First-principles data

KPuTeSe (R3m)
functional: r2SCAN+rVV10
volume: 33.2 Å³ per atom

UIrAl (P-62m)
functional: r2SCAN meta-GGA
volume: 19.0 Å³ per atom

Sr3Ni (Pnma)
functional: r2SCAN meta-GGA
volume: 38.2 Å³ per atom

Tl2HgPuSe4 (P2/m)
functional: r2SCAN+rVV10
volume: 27.9 Å³ per atom

C12H19BO4 (P-1)
functional: r2SCAN+rVV10
volume: 8.3 Å³ per atom

SrPtZn4 (P-6m2)
functional: r2SCAN meta-GGA
volume: 18.3 Å³ per atom

C8H6N2S3 (P21/c)
functional: r2SCAN+rVV10
volume: 11.6 Å³ per atom

Ti2MnCo3 (Cmmm)
functional: r2SCAN meta-GGA
volume: 12.8 Å³ per atom

Cu14AuSn (Amm2)
functional: r2SCAN meta-GGA
volume: 12.6 Å³ per atom

La3Mg4Sn4 (Immm)
functional: r2SCAN meta-GGA
volume: 27.7 Å³ per atom

C18H10CrN2O6 (P-1)
functional: r2SCAN+rVV10
volume: 10.9 Å³ per atom

La7Pt2Ge2 (Imm2)
functional: r2SCAN meta-GGA
volume: 29.7 Å³ per atom

Mg2ZrNi (P4mm)
functional: r2SCAN meta-GGA
volume: 18.9 Å³ per atom

Ti2BiSe (P21/c)
functional: r2SCAN meta-GGA
volume: 20.6 Å³ per atom

AgGeIO6 (P-31c)
functional: r2SCAN meta-GGA
volume: 12.9 Å³ per atom

Fe10ZnAl5 (I422)
functional: r2SCAN meta-GGA
volume: 12.7 Å³ per atom

Pd6In2P (P-62m)
functional: r2SCAN meta-GGA
volume: 16.0 Å³ per atom

C15H10Cl2O (P-1)
functional: r2SCAN+rVV10
volume: 10.5 Å³ per atom

LiPa8S17 (C2/m)
functional: r2SCAN meta-GGA
volume: 22.4 Å³ per atom

Au2Zn (P63/mmc)
functional: r2SCAN meta-GGA
volume: 16.4 Å³ per atom

Ti5MnRh4 (P4/mmm)
functional: r2SCAN meta-GGA
volume: 14.4 Å³ per atom

GdSb2O4Cl (P4/mmm)
functional: r2SCAN meta-GGA
volume: 15.9 Å³ per atom

Ca2PdCu4As3 (P-4m2)
functional: r2SCAN meta-GGA
volume: 17.2 Å³ per atom

Sc2ZrPt (Cmcm)
functional: r2SCAN meta-GGA
volume: 21.5 Å³ per atom